Simulation summary

Within GGA-PBEsol, the (110) face of InTiF4 (P-43m, #215) (7.3 Å thick film) (remark: doubtful: the cells may differ in a second way, such as a distortion that only some of them made, so their differences needn't come from the stated change) is found to have an ionization energy of 3.0 eV. The (100) face of orthorhombic zinc silicon nitride (5.2 Å thick film) was studied in DFT-LDA, where its ionization energy equals 5.7 eV.